First-principles data

crystal; system; method; remark; shortest Al–O bond length [Å]; max. Al-O bond distance [Å]; surface–adsorbate Al–C bond length [Å]
hydroxylated (1-102) surface of α-Al2O3 with OH coverages of 4.1 nm⁻² (terminal) and 4.1 nm⁻² (bridging); "surface Al atom (bonded to 5 O, and to C of the adsorbate; 1.4 Å below the adsorbate-free surface's top heavy atom) beside reacted AlMe3 (split into C2H6Al (on Al and O) and CH3 (on Al)), adsorption density 0.82 nm⁻²"; r2SCAN+rVV10; other products may be lower; 1.91; 2.19; 1.99